DFT results

formula	system	functional	remark	harmonic frequency ω [cm^-1]	harmonic frequency with H replaced by D [cm^-1]
OH-terminated α-cristobalite SiO2(101) with 4.9 single Si-OH groups per nm²	band of the O-H stretch of hydrogen-bonded OH bonded to Si (one mode per cell) at the reacting site after the step Hf-O-H* + SiMe3(NMe2) → Hf-O-SiMe3* + HNMe2 (earlier: HfCl4 binds at O-H and loses Cl as HCl, then H2O replaces the grafted group's Cl with OH, releasing HCl (three times)), cell area 1.6 nm²	r2SCAN+rVV10	such values missed their lab check in r2SCAN+rVV10; the product may have lower forms	3429	2503